| Compound | Case | Method | Remark | Result |
|---|---|---|---|---|
| freestanding (101)-oriented tetragonal Hf₀.₅Zr₀.₅O₂ (P42/nmc) thin film with a thickness of 6 cation layers | indexed on a 3.6 × 3.6 × 5.2 Å cell, Hf and Zr in alternate planes, bare, doped with 1 La for Hf and 1 F for O per 45 Å² cell, dopants in the outermost cation layer | r²SCAN+rVV10 | not checked against measurements; the doped film is only metastable | solution energy of La taking up hexagonal La₂O₃ and HF and giving off monoclinic HfO₂ and H₂O -2.993 eV per La; E_vac offset change vs. undoped film (dopant-side face − far face) -0.46 eV |
| vacuum-separated HfO₂ (111) slab containing 6 cation planes and constructed from the non-centrosymmetric orthorhombic structure (space group Pca2_1) | polar axis c, with 1 × (OH⁻ added on the positive face and H⁺ added on the negative face), doped with 1 La for Hf and 1 interstitial H per 45 Å² cell, dopants in the outermost cation layer at the polarization's negative face | one-shot HSE06 on r²SCAN+rVV10 orbitals and geometries | not checked against measurements | solution energy relative to hexagonal La₂O₃, H₂O and monoclinic HfO₂ -1.744 eV per La |
| a free-standing (111) film of 6 cation layers cut from polar orthorhombic (Pca21) ZrO2 | polar axis c, with 1 × (OH⁻ added on the positive face and H⁺ added on the negative face), doped with 2 La for Zr and 1 O vacancy per 46 Å² cell, dopants in the outermost cation layer at the polarization's negative face | one-shot HSE06 on r²SCAN+rVV10 orbitals and geometries | not checked against measurements; includes a lasting rearrangement of the host | energy of solution of lanthanum from hexagonal La₂O₃, forming monoclinic ZrO₂ -0.747 eV per La |